First-principles data

* HfW2N3 in P-3m1, no. 164: MACE-MPA-0 (machine-learned potential) (remark: doubtful: it relaxed to a cell whose proportions differ from the given one's by over 8%) elastic constant C44 46.82 GPa, ν (Hill average) 0.427, isotropic aggregate VP 4.191 km/s, S-wave velocity of the polycrystalline material 1.496 km/s, θD from elastic constants 227.8 K
* In2ScSbSe2Te4, 2D slab: DFT-PBEsol (remark: doubtful) electron affinity χ 5.17 eV